Simulation summary

formula	system	functional	CQ(¹⁷O) [MHz]	spin-up minus spin-down electron count in the atom's Voronoi cell [electrons]
B4 OZn	Zn-site Re, charge +3, spin 1, about C3v symmetry, nucleus: O with 1 Re at 2.00 Å and 3 Zn at 2.09 Å, 2.0 Å from the atom with the most spin	r2SCAN on HSE06 geometries	-2.44	0.127
monoclinic Ga2O3	Al-Mg pair (Al_Ga–Mg_Ga), charge 0, spin 1/2, on the Ga site with 6 O at a mean 2.00 Å and the Ga site with 6 O at a mean 2.00 Å, about C1 symmetry, nucleus: O with 1 Ga at 1.93 Å, 1 Al at 2.00 Å and 1 Mg at 2.17 Å, with the most spin	r2SCAN on HSE06 geometries	-10.6	0.702